First-principles data

C₂Hf₃Sb (space group P6₃/mmc), -0.75% equibiaxial strain in (0001)
functional: GGA-PBEsol
N(E) within ~0.4 eV of EF: 0.318 states/eV per atom
ΔE vs. the undeformed cell: 1.928 meV atom⁻¹
mean biaxial stress (tension positive): -2.679 GPa

LaNi2C4 (space group I41/amd)
functional: GGA-PBEsol
N(E) within ~0.4 eV of EF: 0.374 states/eV per atom

LaRh₂Si₂ (space group I4/mmm)
functional: r²SCAN
N(E) within ~0.4 eV of EF: 0.496 states/eV per atom
highest zone-center phonon frequency of the computed cell: 340.6 cm⁻¹

As₃Mg₂Ni₁₀P (space group C2)
functional: r²SCAN
N(E) within ~0.4 eV of EF: 0.588 states/eV per atom

GeNi₃Pd₃Si₅ (space group P4mm)
functional: GGA-PBEsol
N(E) within ~0.4 eV of EF: 0.298 states/eV per atom

Co₂Ir (space group P3̄m1), +1.6% equibiaxial strain in (0001)
functional: DFT-LDA
N(E) within ~0.4 eV of EF: 1.354 states/eV per atom
maximum site-projected spin moment: 1.504 Bohr magnetons

C₄SiTa₂Zr₄ (space group C2/m)
functional: HSE03+SOC
N(E) within ~0.4 eV of EF: 0.286 states/eV per atom

Ba₈InN₄ (space group R3̄m)
functional: DFT-LDA
remark: doubtful: the average over energy may be far from the value at the Fermi level itself, and can even change the other way
N(E) within ~0.4 eV of EF: 0.622 states/eV per atom

Pd9Ni2Au (space group P4/mmm), at 12 GPa
functional: AM05+SOC
N(E) within ~0.4 eV of EF: 1.445 states/eV per atom
maximum site-projected spin moment: 0.772 Bohr magnetons
largest single-atom μ_orb (magnitude): 0.098 Bohr magnetons

Au₆Sn₅ (space group C2/m)
functional: HSE
N(E) within ~0.4 eV of EF: 0.330 states/eV per atom

AuZn₅ (space group P2₁/m), -2.25% equibiaxial strain in (010)
functional: GGA-PBEsol
N(E) within ~0.4 eV of EF: 0.266 states/eV per atom
ΔE vs. the undeformed cell: 5.094 meV atom⁻¹
mean biaxial stress (tension positive): -2.411 GPa

La₃O₇Pd₂ (space group I4/mmm)
functional: mBEEF
N(E) within ~0.4 eV of EF: 0.174 states/eV per atom